the reaction Ni(acac)2(g) + 6 Zn(C2H5)2(g) → Ni(s) + 6 Zn(g) + 15 C2H4(g) + 4 CO(g) + 7 H2(g) (acac: acetylacetonate) was studied in ωB97M-V with measured sublimation enthalpies (remark: this method missed its lab check), where its reaction enthalpy at 298 K equals 16.88 eV. Within ωB97M(2) with measured sublimation enthalpies and rev-vdW-DF2's formation energy of the solid, the reaction TiCpCl3(g) + 2 SiH3CH3(g) → TiSi2(s) + CpH(g) + 2 CH4(g) + 3 HCl(g) (remark: the same calculation in ωB97M-V missed its lab check) is found to have a reaction enthalpy at 298 K of 2.04 eV. the reaction RuCp2(g) + 8/3 HCHO(g) → Ru(s) + 5 C2H2(g) + 8/3 CO(g) + 8/3 H2(g) was studied in ωB97M(2) with measured sublimation enthalpies (remark: the same calculation in ωB97M-V missed its lab check), where its reaction enthalpy at 298 K equals 10.21 eV. Within CCSD(T) with measured sublimation enthalpies, PtF<sub>6</sub>(g) + 3 H<sub>2</sub>O(g) -> Pt(s) + 3/2 O<sub>2</sub>(g) + 6 HF(g) is found to have a reaction enthalpy at 298 K of -3.98 eV. the reaction Cu(hfac)(cod)(g) + 2 Al(CH3CH(CH2)CH3)3(g) → CuAl2(s) + cod(g) + 3/5 CF2CCHCCF(g) + 11/10 CH3CH(CH3)CH3(g) + 49/10 CH3C(CH2)CH3(g) + 2 CO(g) + 21/5 HF(g) (cod: 1,5-cyclooctadiene, hfac: hexafluoroacetylacetonate) was studied in ωB97M-V with measured sublimation enthalpies and rev-vdW-DF2's formation energy of the solid (remark: this method missed its lab check), where its reaction enthalpy at 298 K equals 4.88 eV. Within ωB97M(2) with measured sublimation enthalpies, the reaction Rh(cod)Cp(g) + 5/18 (CH3)3CNH2(g) → Rh(s) + cod(g) + 35/18 CH3CCH(g) + 5/18 HCN(g) (cod: 1,5-cyclooctadiene) (remark: the same calculation in ωB97M-V missed its lab check) is found to have a reaction enthalpy at 298 K of 3.73 eV. Within ωB97M-V with measured sublimation enthalpies, the reaction 6 AlH3(N(CH3)3)(g) + WCl6(g) → W(s) + 6 AlCl(g) + 6 N(CH3)3(g) + 9 H2(g) (remark: this method missed its lab check) is found to have a reaction enthalpy at 298 K of 2.37 eV. Within ωB97M-V with measured sublimation enthalpies and rev-vdW-DF2's formation energy of the solid, the reaction 1/2 [ScCl3]2(g) + 5/2 SiH3CH3(g) → ScSi(s) + 3/2 SiCl2(g) + 5/2 H2(g) + 5/2 CH4(g) (remark: this method missed its lab check) is found to have a reaction enthalpy at 298 K of 2.55 eV. the reaction Ni(iPr-dad)2(g) + 1/3 Si3H8(g) → NiSi(s) + 2 iPr-dad(g) + 4/3 H2(g) (iPr-dad: 1,4-diisopropyl-1,4-diazabutadiene) was studied in ωB97M-V with measured sublimation enthalpies and rev-vdW-DF2's formation energy of the solid (remark: this method missed its lab check), where its reaction enthalpy at 298 K equals -1.15 eV. the reaction Ru(C6H6)(chd)(g) + AlH(CH3)2(g) → RuAl(s) + 2 C6H6(g) + 1/2 H2(g) + 2 CH4(g) (chd: 1,3-cyclohexadiene) was studied in CCSD(T) with measured sublimation enthalpies and rev-vdW-DF2's formation energy of the solid, where its reaction enthalpy at 298 K equals -3.68 eV. Within ωB97M-V with measured sublimation enthalpies, the reaction MoCp2Cl2(g) + 2 SiH(CH3)3(g) → Mo(s) + 2 SiCl(CH3)3(g) + 2 CpH(g) (remark: this method missed its lab check) is found to have a reaction enthalpy at 298 K of -1.68 eV. the reaction CoCp2(g) + 10 H2O2(g) → Co(s) + 10 CO2(g) + 15 H2(g) was studied in ωB97M(2) with measured sublimation enthalpies (remark: the same calculation in ωB97M-V missed its lab check), where its reaction enthalpy at 298 K equals -28.77 eV.